Computed values

formula, symmetry, system, functional, remark, result
O at the coincidence boundary between Cu (001) and TiN (001), -, "most stable interstitial site, 0.83 nm² per solute atom, 13:9 coincidence of surface unit cells, 33.7° in-plane rotation, strain in TiN of 1.5% and 1.5%", r²SCAN, "not checked against measurements; an idealized interface, with no sites tried inside the TiN", "solute segregation energy, referenced to an interstitial site in bulk Cu (negative values favour segregation) -2.13 eV"
the reaction CCF3* → CCF2* + F* on Ir(111), -, -, optB88-vdW//rev-vdW-DF2, the same calculation in rev-vdW-DF2 missed its lab check, "intrinsic activation energy of the surface step, from the adsorbed reactant 1.11 eV"
SrPd5, P6/mmm, -, r2SCAN with spin–orbit coupling + Boltzmann transport, the same calculation in r2SCAN missed its lab check, "electrical resistivity due to phonon scattering at 295 K, current along a 23.8 micro-ohm cm; electron-phonon resistivity at 295 K along [001] 17.8 micro-ohm cm; direction-averaged phonon-limited resistivity at 295 K 21.4 micro-ohm cm"
product adduct in the gas-phase ligand-exchange reaction of Co(CH2CHCH2)(CO)3 with Si2H6 to give CoH(CO)3 and CH2CHCH2SiH2SiH3, -, in the singlet electronic state, ωB97X-D3(BJ), -, molar entropy at 298 K and 1 bar referenced to the isolated reactants -163.9 J/(mol K); Hirshfeld charge of the first reactant fragment -0.01 e
hydroxylated m-ZrO2(-111) with 4.5 bridging OH/nm², -, "reaction O-H* + Ru(tmm)(CO)3 → O-Ru(CO)3(tmm·H)* (Ru(tmm)(CO)3 = tricarbonyl(trimethylenemethane)ruthenium) at a full inhibitor layer of acetylacetone (enol) (bound by Hacac + OH* → C5H7O2* + H2O; 3.0 per nm²), less one molecule per cell,, cell footprint 1.33 nm²", optB88-vdW//r2SCAN+rVV10, not checked against measurements; the reference layer relaxed to a lower form, "E_TS − E(separated reactants) 0.75 eV; barrier height measured from the adsorbed state 1.51 eV; change in transition-state energy on inhibition, inhibited minus uninhibited, most favourable site on each surface 0.62 eV; ΔE_r for forming the adsorbed products from the non-interacting reactants 0.03 eV"
amorphous indium gallium zinc oxide with an atomic ratio of In:Ga:Zn = 3:1:2, -, "O atom (bonded to 2 In and 2 Zn; 2.83 Å from the defect) at interstitial H (charge +1; as a hydroxyl; nearest metals Zn at 2.3 Å, Zn at 2.5 Å, Zn at 2.5 Å, In at 2.6 Å and In at 2.7 Å)", HSE06 on r2SCAN geometries, such values missed their lab check; a learned potential made the glass, ¹⁷O quadrupolar coupling constant C_Q 3.40 MHz
alpha-Fe, -, In at a substitutional site, RPBE, this method missed its lab check, formation energy change ΔE_form for a -1.5% hydrostatic change in cell volume 200 meV; formation energy change ΔE_form for a +1.5% hydrostatic change in cell volume -198 meV; formation energy relative to the unstrained crystal at -2% biaxial strain in the (110) plane 322 meV; formation energy relative to the unstrained crystal at +2% biaxial strain in the (110) plane -278 meV; formation energy relative to the unstrained crystal at -1% strain under [100] uniaxial stress 39 meV; formation energy relative to the unstrained crystal at +1% strain under [100] uniaxial stress -40 meV
A15 Nb3Si, Pm-3n, r2SCAN structure, r²SCAN, the lattice has imaginary phonons at 295 K in one or more functionals, areal ballistic conductance for transport normal to the (001) plane 0.749 ×10¹⁵ S/m²; areal ballistic conductance for transport normal to the (110) plane 0.804 ×10¹⁵ S/m²; areal ballistic conductance for transport normal to the (111) plane 0.824 ×10¹⁵ S/m²
amorphous indium-zinc oxide (1:1 In:Zn), -, "In atom (neighbours O at 2.11, 2.15, 2.26 and 2.28 Å; H at 1.76 Å; nearest metal Zn at 3.00 Å; 1.76 Å from the defect) at an O vacancy holding one H (charge +1; as H on metal; the missing O was bonded to 3 In and 1 Zn; nearest metals In at 2.0 Å, In at 2.3 Å, In at 2.5 Å, Zn at 2.6 Å and Zn at 2.6 Å)", LAK ΔSCF on r2SCAN geometries, "not checked against measurements; a learned potential made the glass; without the cell's charged background, about 0.2 eV higher per unit of positive charge", "In 3d chemical shift in binding energy, referenced to the average of all In sites in the defect-free film -0.01 eV"
tellurantimony (Sb2Te3), -, F interstitial, DD-RSH-CAM + a hydrogenic model with r2SCAN's band mass, "an unsure finite-size correction; a lower state may be missing; spin-orbit coupling matters here, and is left out; this method missed its lab check", acceptor level (0/−1) above E_v 0.00 eV; acceptor level (0/−1) below E_c 0.28 eV
aqueous Si–N hydrolysis of the Si(NH2)2F-NHSiH3 cluster model of SiN_x with water as the attacking species, -, "pure water, 4 explicit water molecules added, via the associative pathway", ωB97M-V/SMD//B3LYP-D4, "this method missed its lab check; in ωB97M-V/SMD it lies below a neighboring minimum, so is no barrier from that side", "relative free energy of the second transition structure (H transfer) at 25 °C, with the sum of the isolated reactants set to zero 56.3 kJ/mol; Gibbs free energy of TS3 (2 H transfers) relative to the separated reactants at 25 °C 53.2 kJ/mol; ΔG(TS5) vs. separated reactants (H transfer, 25 °C) 24.6 kJ/mol"
monoclinic Ga2O3, -, "O interstitial, charge -2, atom: O with 4 Ga at 2.03 to 2.10 Å and 3 O at 2.38 to 2.41 Å, part of the defect", r²SCAN, -, ground-state Bader charge of O -1.34 e
gaseous SiBr⁻, -, "triplet, anion of: bromosilylidyne radical", ωB97X-D3(BJ), -, ZPE 0.019 eV; vibrational frequency (harmonic) 303 cm-1
H-terminated Si(100)-(2×1) (one H per dimer atom), -, "Hf atom (in C13H17HfO; bonded to O and 10 C, and to Si of the surface) of the adsorbed product of the step Si-H* + Hf(MeCp)2Me(OMe) → Si-Hf(MeCp)2(OMe)* + CH4, θ = 0.85 nm⁻²", PBEsol ΔSCF on r2SCAN+rVV10 geometries, "its lab check passed, but had no case like this; its calibration, in a metal, may not carry over; the product may have lower forms; less sure for a transition metal in a compound", Hf 4f7/2 XPS binding energy referred to the vacuum level of the surface before adsorption and calibrated to a single measured peak 20.25 eV
rutile SnO2, P42/mnm, "vacancy of O next to interstitial H, charge +1", r²SCAN, "such values missed their lab check, which had only other elements; the H fills the vacancy", "initial-state chemical shift of the Sn 3d binding energy with respect to the defect-free host, averaged over 2 atoms located 2.1 Å from the center of the defect 0.74 eV; initial-state Sn 3d core-level shift ΔE_B with respect to the perfect crystal for the atom at 2.2 Å from the defect centre 0.74 eV"
BH3(ads) → BH2(ads) + H(ads) on the Cu(111) surface, -, -, RPBE//rev-vdW-DF2, -, "intrinsic activation energy of the surface step, from the adsorbed reactant 0.60 eV; transition-state energy relative to the gas-phase reactant -0.26 eV"
the gas-phase reaction CoCp(vtms)(CO) → CoCp(CO) + SiMe3(vinyl), -, vtms: vinyltrimethylsilane, a collision-limit estimate on CCSD(T)//PBE0-D3(BJ), not checked against measurements; a large T1 diagnostic, common logarithm of an upper bound on the high-pressure-limit rate constant in s⁻¹ at 200 °C 3.4; common logarithm of an upper bound on the high-pressure-limit rate constant in s⁻¹ at 300 °C 6.5; common logarithm of an upper bound on the high-pressure-limit rate constant in s⁻¹ at 400 °C 8.6
Mo(CH2CHCH2)(ads) → Mo(CH2CHCH)(ads) + H(ads) on the Mo(110) surface, -, -, RPBE//rev-vdW-DF2, this method puts whole depositions too far uphill, ΔE of reaction with adsorbates at infinite separation -0.24 eV
an intermediate of the gas-phase ligand exchange HfF4 + Al(CH3)3 → Hf(CH3)F3 + Al(CH3)2F, -, "singlet, with both the old and the new bonds", r2SCAN-D4//ωB97X-D3(BJ), not checked against measurements, enthalpy at 298 K with respect to the infinitely separated reactants -97.3 kJ/mol
breakdown of CCN already adsorbed on Al-terminated Al3Ti(110) into CN* and adsorbed C, -, -, r2SCAN+rVV10//rev-vdW-DF2, the same calculation in rev-vdW-DF2 missed its lab check; a much lower path may exist, "intrinsic activation energy of the surface step, from the adsorbed reactant 2.17 eV"
H3PO4-facilitated splitting of the B(OH)2-OSi(OH)3 cluster (borosilicate glass model) at its B-O linkage by a water molecule in aqueous medium, -, "explicit solvation by 3 further H2O, 1 mol dm⁻³ etchant, by an associative mechanism", ωB97M-V/SMD//B3LYP-D4, this method missed its lab check; the change with temperature is unreliable, "overall free-energy barrier ΔG‡ (80 °C, largest climb from the reactants or any earlier minimum) 68.2 kJ/mol; log10 k (Eyring, per bond, k in s⁻¹, 80 °C, 1 M etchant) 2.8; overall free-energy barrier ΔG‡ (160 °C, largest climb from the reactants or any earlier minimum) 86.1 kJ/mol; log10 k (Eyring, per bond, k in s⁻¹, 160 °C, 1 M etchant) 2.6"
sapphire (Al2O3), -, "substitutional Cl on the O site adjacent to the H interstitial, most favourable atomic arrangement for each defect charge", DD-r2SCAN, not checked against measurements, "lowest eigenvalue of the elastic dipole tensor in charge state +2, with the Fermi level at the VBM (positive for lattice expansion) 15.6 eV; intermediate principal value of the force dipole tensor (elastic dipole, positive for dilation of the crystal) in the +2 charge state, E_F at the valence band top 21.1 eV; highest principal component of the elastic dipole tensor, P_max (charge state +2, Fermi level at the valence band maximum, positive for expansion of the host) 45.9 eV"
outward O diffusion step at the NiSi(111) surface terminated by Ni and Si, -, "axes b < a < c, the most weakly bound atom of an adsorbed layer of 10.4 O atoms/nm² (8 per cell), with the others left on the surface, from its most stable site up to 2.15 Å deep to that on the surface", RPBE on rescaled rev-vdW-DF2 geometries, "not checked against measurements; the layer reconstructs the surface, and other reconstructions may be lower; metastable, as a structure with another adatom moved lies lower; the saddle leads to a state with another adatom moved", overall barrier height excluding zero-point energy 0.58 eV
α-cristobalite SiO2(101) with 2.4 OSiMe3 and 2.4 OH per nm², -, "reaction O-H* + SiMe3(NMe2) → O-SiMe3* + HNMe2 (first ligand exchange), cell cross-section 1.63 nm² parallel to the surface", ωB97M-V//r2SCAN+rVV10, r2SCAN+rVV10 missed its lab check on barriers, ΔE‡ (from the adsorbed state) 0.45 eV; saddle-point energy relative to the separated reactants -0.14 eV; ΔE‡_rev (adsorbed products) 1.06 eV; overall kinetic barrier for reaction and desorption (largest cumulative climb between any state and a later one) 0.45 eV